According to one-shot HSE06 on r²SCAN+rVV10 orbitals and geometries, a freestanding Hf0.5Zr0.5O2 membrane with (100) faces and 8 cation layers, derived from the tetragonal P42/nmc polymorph (indexed on a 3.6 × 3.6 × 5.2 Å cell, Hf and Zr in alternate planes, 1×2 cell, bare) (remark: not checked against measurements; the film left that phase as it relaxed, and what it became depends on the search) has a surface excess energy per unit area relative to the parent crystal, averaged over both sides of 1.168 J/m² and a relative energy with the bulk monoclinic (P21/c) phase set to zero of 463.7 meV per cation.
At the r²SCAN+rVV10 level, a freestanding (111)-oriented film of cubic HfO2 (P-43m, 5 cation layers thick) (at -6% biaxial strain, bare, held to its symmetry) (remark: not checked against measurements; includes the effect of the field from its faces' net charge; keeps its phase only while its symmetry is held) shows a (E_slab − N·E_bulk)/(2A), with E_bulk at the same strain as the slab of 0.997 J/m², an E − E_bulk(monoclinic P21/c, unstrained) of 562.5 meV per cation and an energy relative to the most stable structure found for this film of 116 meV per cation.
At the PBEsol on r²SCAN+rVV10 geometries level, a free-standing (001) film of 6 cation layers cut from polar orthorhombic (Pca21) ZrO2 (polar axis c, 1×2 cell, with 1 × (F⁻ added on the positive face and O replaced by F on the negative face) per 53 Å² cell) (remark: not checked against measurements; includes the effect of the field from its faces' net charge) shows a slab excess energy over the bulk crystal and isolated HF and H2O at 0 K, divided by the combined area of both faces of 1.266 J/m² and an E − E_ref (ref.: bulk monoclinic P21/c with isolated HF and H2O at 0 K) of 403.9 meV per cation.
At the r²SCAN on r²SCAN+rVV10 geometries level, a free-standing (0001) film of 6 cation layers cut from wurtzite (P63mc) AlN (2×2 cell, with 4 × (F⁻ added on the positive face and H⁺ added on the negative face) per 33 Å² cell) (remark: not checked against measurements; unsure, as the film's gap is nearly or fully closed in r2SCAN+rVV10; includes the effect of the field from its faces' net charge) shows a slab energy in excess of the bulk crystal and free HF at 0 K, divided by the total area of both surfaces of 0.076 J/m², an energy relative to bulk wurtzite (P63mc) and isolated HF at 0 K of 13.2 meV per cation and a ΔE per surface charge pair added by HF uptake, vs. the bare slab (negative if favorable) of -3.905 eV.